Calculated properties

Compound  Symmetry  System  Functional  Mean isomer shift against CaSnO3 or SnO2 [mm/s]
Y2AuSn3  Fmmm  119Sn Mössbauer spectrum  r2SCAN  1.79
Sn7Pd2La3  Cmmm  119Sn Mössbauer spectrum  r2SCAN  2.09
Sn2AgSr3  Pnma  119Sn Mössbauer spectrum  r2SCAN  1.95
Y3CuSn2  Pnma  119Sn Mössbauer spectrum  r2SCAN  1.72
Sn6Au4Sr  I-42m  119Sn Mössbauer spectrum  r2SCAN  2.38
Sn3CuBa  I4mm  119Sn Mössbauer spectrum  r2SCAN  2.26
Sn2ZnEr  P4/nmm  119Sn Mössbauer spectrum  r2SCAN  2.12
Sn3Pd2Ba3  Cmcm  119Sn Mössbauer spectrum  r2SCAN  1.98
Sn2PtPdTi2  Pm  119Sn Mössbauer spectrum  r2SCAN  1.50
SnAgYb  P-6m2  119Sn Mössbauer spectrum  r2SCAN  1.79
RaSn2O4H2  P2_1/m  119Sn Mössbauer spectrum  r²SCAN+rVV10  2.27
Sn5PbCl12  C2/m  119Sn Mössbauer spectrum  r²SCAN+rVV10  4.41
Ba2Ag3Sn5  P-4m2  119Sn Mössbauer spectrum  r2SCAN  2.32
PtAgAu2Sn6  P21/c  119Sn Mössbauer spectrum  r2SCAN  2.39
V12MnSn3  Pmmm  119Sn Mössbauer spectrum  r2SCAN  1.45
Ni3TiSn2P6O24  R3  119Sn Mössbauer spectrum  r2SCAN  0.00
Sn3MgSe4  R-3m  119Sn Mössbauer spectrum  r²SCAN+rVV10  3.80
Sn3Au8La3  Immm  119Sn Mössbauer spectrum  r2SCAN  2.08
Ba2NiPt3Sn4  P-4m2  119Sn Mössbauer spectrum  r2SCAN  1.82
Sn4Zr5  P6_3/mcm  119Sn Mössbauer spectrum  r2SCAN  1.75
Ni3FeSn2(PO4)6  R3  119Sn Mössbauer spectrum  r2SCAN  -0.02
Sn2Pd3Ca2  R3m  119Sn Mössbauer spectrum  r2SCAN  1.85
ordered CaRh2Sn1.5Ge0.5  P-4m2  119Sn Mössbauer spectrum  r2SCAN  1.69
Sn5FrCl11  C2/m  119Sn Mössbauer spectrum  r²SCAN+rVV10  4.12